First-principles data

Crystal  System  Functional  Remark  log10 uptake-rate ratio, Ru(0001) over SiOCH, at 250 °C (lower bound)  log10 uptake-rate ratio, Ru(0001) over SiOCH, at 350 °C (lower bound)  Maximum log10 ratio of uptake rates, Ru(0001) over SiOCH, at 250 °C (upper bound)  Maximum log10 ratio of uptake rates, Ru(0001) over SiOCH, at 350 °C (upper bound)
bare Ru(0001) vs. methylated amorphous SiO2 standing in for SiOCH, σ(Si-CH3) = 2.8 nm⁻², σ(OH) = 1.4 nm⁻²  initial uptake of tricarbonyl(trimethylenemethane)ruthenium after the inhibitor butanal (100 Pa; a full layer wherever it stays), 10 Pa precursor partial pressure  transition-state theory on r2SCAN+rVV10 (no better than guessing on published processes)  this method missed its lab check on sticking probabilities; first steps on ideal surfaces, not a film's selectivity; one patch of a glass that a learned potential made; the limits are for a further step that takes 1 s or no time; the slab may have a lower form; this approach missed its lab check on selectivity; uptake on Ru(0001) may be too high; uptake on SiOCH may be too low  -0.1  -0.2  1.3  3.1